Calculations on a ruthenium interstitial (Ru<sub>i</sub>) in monoclinic hafnia (charge -1, spin 1/2, about C1 symmetry) with DD-PBE0 on HSE06 geometries (remark: this charge is never the stable one) yield a net spin on all the Hf atoms of -0.01 electrons, a net spin on all the O atoms of 0.17 electrons and a net spin on all the Ru atoms of 0.84 electrons.